Simulation summary

[vdW-DF2] atomic Cl adsorbed on TiN(111), with a full layer of O in the places of the next N, and H on one O in three, coverage of 1.08 × 10¹⁴ cm⁻² (remark: an idealized termination; a bond of the surface opens): shortest bond from adsorbate Cl to surface Ti = 2.26 Å